Simulation summary

1. reaction of adsorbed cyclo[C(O)CH2CH2CHCHCH2CH2CH] with adsorbed O to adsorbed cyclo[C(O)CH2CHCHCHCH2CH2CH] and OH on Cu(111): harmonic transition-state theory on optB88-vdW//rev-vdW-DF2 (remark: the same calculation in rev-vdW-DF2 missed its lab check on barriers) log10 of the forward rate constant in s⁻¹ at 200 °C, per site at unit coverages 7.5, log10 of the forward rate constant in s⁻¹ at 300 °C, per site at unit coverages 8.4, log10 of the forward rate constant in s⁻¹ at 400 °C, per site at unit coverages 9.0, log10 of the reverse reaction rate per site in s⁻¹ at unit coverages and 300 °C 7.4
2. CF2 on clean anatase TiO2(101), molecularly adsorbed at 0.86 per nm²: rev-vdW-DF2//r²SCAN+rVV10 (remark: not checked against measurements; at best metastable, as a reacted form is lower in r2SCAN+rVV10) ΔE_ads (negative means binding) -1.41 eV
3. Hf-substituted perovskite SrTiO3 (4 Hf on Ti sites per 8 formula units), one SQS realization, cell and ions fully relaxed at 0 GPa, Cc, axes apc ≤ bpc ≤ cpc: PBEsol on r²SCAN+rVV10 geometries (remark: not checked against measurements) average BEC of Hf along a 6.10 e, average Born effective charge of Hf along the b axis 6.09 e, ⟨Z*cc⟩ of Hf 6.09 e, average BEC of O along a -2.90 e, average Born effective charge of O along the b axis -2.89 e, ⟨Z*cc⟩ of O -2.89 e
4. homogeneous gas reaction in which IrH(CO)3 oxidatively adds H2O to afford IrH2(OH)(CO)3: ωB97X-D3(BJ) q_Hirshfeld(Ir) in the product 0.10 e
5. O atom at the [1-210]-axis symmetric tilt grain boundary on the (10-11) plane of hcp Ti, one impurity atom per 0.78 nm²: r2SCAN meta-GGA (remark: only its sign was checked against measurements; the host has moments that may be an artifact) free-surface minus interface segregation energy per solute atom (Rice-Wang, negative = embrittling), with the most stable site on either fracture surface -0.11 eV, segregation-induced change in ideal work of fracture per unit area, solute at its most stable site on either fracture surface -0.02 J m-2
6. baddeleyite-type HfO2, substitutional potassium impurity at the hafnium site (KHf): HSE06 hybrid DFT closest potassium–oxygen distance, charge state +1 2.32 Å, off-centre displacement of the K atom at charge +1 0.94 Å, closest potassium–oxygen distance, charge state 0 2.29 Å, off-centre displacement of the K atom at charge 0 0.22 Å, closest potassium–oxygen distance, charge state -1 2.30 Å, off-centre displacement of the K atom at charge -1 0.20 Å
7. reaction WF2(NH2)(g) + e⁻ → WF2(g) + NH2⁻(g): PBE0-D3(BJ)//ωB97X-D3(BJ) (remark: not checked against measurements; a ground state's spin is unsure) thermochemical reaction threshold ΔE(0 K) 3.38 eV
8. amorphous InGaZnO4, Zn atom (with a share of the trapped electrons; neighbours O at 2.02, 2.05 and 2.09 Å; nearest metal Ga at 2.38 Å; 1.51 Å from the defect) at an O vacancy (charge 0; the missing O was bonded to 1 In, 1 Ga and 2 Zn; nearest metals Zn at 1.5 Å, Ga at 2.0 Å, Zn at 2.3 Å, In at 2.9 Å and Ga at 3.3 Å): LAK ΔSCF on r²SCAN geometries (remark: not checked against measurements; a learned potential made the glass) ΔBE(Zn 2p) relative to the Zn mean in the defect-free film -0.04 eV
9. amorphous 2:1:1 indium-gallium-zinc oxide, O atom (neighbours Ga at 1.85 Å (which has 5 O), Zn at 2.10 Å (4 O), Zn at 2.10 Å (4 O), In at 2.17 Å (6 O); 2.37 Å from the defect) at interstitial H (charge -1; as H on metal; nearest metals In at 1.8 Å, Zn at 1.9 Å, Zn at 1.9 Å, Zn at 2.3 Å and Ga at 3.2 Å): LAK on r²SCAN geometries (remark: such values missed their lab check; a learned potential made the glass; usually not the lowest form at this charge) ¹⁷O quadrupole coupling C_Q (eQV_zz/h) 3.22 MHz, asymmetry ηQ of the quadrupole coupling tensor 0.67
10. gaseous Co(CO)3(NO)⁺, doublet, cation of: tricarbonyl(nitrosyl)cobalt: ωB97X-D3(BJ) Hirshfeld charge on Co 0.20 e, minimum Hirshfeld fragment charge of one carbonyl ligand 0.18 e, highest net charge on an individual carbonyl ligand from Hirshfeld population analysis 0.20 e, Hirshfeld charge on the nitrosyl ligand 0.22 e, Hirshfeld spin population on the Co atom 1.70, lowest CO ligand spin population (Hirshfeld) 0.01
11. silicon dangling bond back-bonded to three carbon atoms near the interface of SiO2 on the polar basal faces of 4H-SiC (model #3), 0.6 Å into the 4H-SiC from interface 1, the Si face, (0001), of 4H-SiC against SiO2, total charge 0, reaction: Si• + H2 → Si-H + H: HISS + transition-state theory with a kT/h prefactor (remark: one path at one site in one model; the released atom ends up bonded, not free; the same calculation in HSE06 missed its lab check) log10 kr (s⁻¹, ZPE-corrected, T = 125 °C) -18.0, log10 kr (s⁻¹, ZPE-corrected, T = 400 °C) -5.1
12. one Ir atom filling a monovacancy 2.1 Å beneath the Mo(110) surface: r²SCAN+rVV10 on rescaled rev-vdW-DF2 geometries (remark: the same calculation in rev-vdW-DF2 missed its lab check on pure metals) reaction energy ΔE for host + Ir(s) → Ir-substituted host + Mo(s) 0.37 eV, segregation energy relative to the equivalent site 4.4 Å below the surface (negative if this site is favored) 0.06 eV